DFT results

spinel N4SiSn2
functional: r2SCAN
bulk elastic modulus: 230 GPa

ordered Ge0.75Si0.25 (space group R3m, #160), (10-10)-plane biaxial strain: -3%, cell clamped out of plane
functional: PBE
remark: without LO-TO splitting
highest optical phonon frequency at Γ: 413 cm^-1

CoPdSi2 (space group P4/mmm, #123)
functional: PBEsol
formation enthalpy: -0.4 eV atom⁻¹

Al5W (space group P6_322, #182), uniaxial strain ε = +1.6% along [0001]
functional: PBEsol
D(E) averaged from about 0.4 eV below to about 0.4 eV above EF: 0.186 states/eV per atom

HfMgO5Ti (space group Amm2, #38)
functional: AM05
remark: doubtful
electron effective mass: 2.92 mₑ

O6Pb2SnTi (space group Pmm2, #25), +1.12% shear, axes [100] and [001]
functional: PBEsol
calculated minimum vertical band gap: 2.168 eV

Fe2PtNi9 (space group P4/mmm), +2% uniaxial strain along [100]
functional: EAM (force field)
energy relative to the unstrained structure: 1.532 meV atom⁻¹
stress along the uniaxial loading direction (positive for tension): 2.270 GPa

HfO6Sc2Sr (space group P4/mmm, #123)
functional: PBEsol
remark: doubtful
direction-averaged hole mass mh (harmonic mean): 0.983 mₑ

FeMnNi6 (space group Cmmm, #65), +3% equibiaxial strain in (001)
functional: RPBE
D(E) averaged from about 0.4 eV below to about 0.4 eV above EF: 0.777 states/eV per atom
electron spin polarization in an energy window around EF: -31.48 %
highest spin moment of any atom: 3.417 μB

In3Ru (space group P4_2/mnm, #136), uniaxial strain ε = +1.5% along [110]
functional: PBE
average volume per atom: 23 Å³ per atom

Cl5Cs3Zn (space group I4/mcm, #140), uniaxial strain ε = +0.5% along [100]
functional: PBEsol
remark: doubtful
direction-averaged hole mass mh (harmonic mean): 2.140 mₑ

BIn3N4 (space group P3m1, #156)
functional: MACE-MPA-0 (machine-learned potential)
min. optical phonon freq. at Γ (imag. as negative): -243.8 cm^-1